DFT results

RPBE gives diffusion of the Si self-interstitial along the coincidence interface of tetragonal MoSi2(110) with Ti(0001) (matched at 4:9 surface cells, rotated by 0.1°, Ti strained by 2.8% and 2.5%) (remark: the same calculation in r2SCAN missed its lab check; an idealized interface; metastable, as the host can rebuild around the defect; the defect probably lies lower away from the interface) a segregation energy from the same defect in bulk MoSi2 (negative if bound) of -4.09 eV. r2SCAN predicts that diffusion of the interstitial F along the (211) twin boundary in C11b MoSi2 (remark: not checked against measurements; some host atoms leave their sites in the lowest form) has a segregation energy from the same defect in bulk MoSi2 (negative if bound) of -2.89 eV. RPBE predicts that diffusion of the interstitial O along the coincidence interface of tetragonal MoSi2(110) with N-terminated TiN(111) (matched at 4:9 surface cells, rotated by 0.1°, TiN strained by 0.9% and 0.6%) (remark: the same calculation in r2SCAN missed its lab check; an idealized interface) has a segregation energy from the same defect in bulk MoSi2 (negative if bound) of -3.26 eV.